According to PBEsol, Ni₆SiS₂(100) surface (space group I4mm, tetragonal) (5.2 Å thin film) has an electron work function of 4.88 eV. According to PBEsol, a neutral Y interstitial in RbLi2YCl6 (space group R-3) (40-atom cell) has a total magnetization of the cell of 1 Bohr magnetons and a largest local magnetic moment (spin contribution) of 0.203 Bohr magnetons. According to r2SCAN, ThCr2Si2-type HoFe₂Si₂ (space group I4/mmm, tetragonal) (remark: doubtful: it relaxed to a cell whose proportions differ from the given one's by over 8%) has an average volume per atom of 15.4 Å³/atom. According to r2SCAN, HgZn3Te4 (space group Pmm2) has a Voigt–Reuss–Hill shear modulus of 22.09 GPa, a Young's modulus (Voigt–Reuss–Hill average) of 57.31 GPa, a ν (Hill average) of 0.297, a v_L (polycrystal) of 3.489 km s⁻¹, a shear sound speed (polycrystalline) of 1.875 km s⁻¹ and a Debye temperature from elastic constants of 200.7 K.